Cu2 Sb1 Te1 (P$\bar{6}$m2, #187) by r2SCAN+SOC -> cell volume per atom 20.0 Å3/atom
O4 Pt1 Sn1 (I4$_{1}$md, #109) by GGA-PBEsol (remark: without LO-TO splitting) -> top zone-centre optical mode 767 cm⁻¹
Ta4NiPd5 (Cmmm) by r2SCAN+rVV10 -> average DOS within approximately ±0.2 eV of the Fermi level 0.652 states/eV per atom
MnCoPtNi (P-1) by GGA-PBEsol -> cell volume per atom 11.9 Å3/atom